First-principles data

At the LAK on r2SCAN geometries level, a Ga atom (bonded to 5 O; 3.82 Å from the defect) at interstitial H (charge -1; as H on metal; nearest metals Zn at 1.7 Å, In at 2.1 Å, Zn at 2.9 Å, Ga at 3.0 Å and In at 3.2 Å) in amorphous InGaZnO4 (remark: such values missed their lab check; a learned potential made the glass; usually not the lowest form at this charge; includes a lasting rearrangement of the glass) shows a quadrupole coupling C_Q of ⁷¹Ga of -6.9 MHz.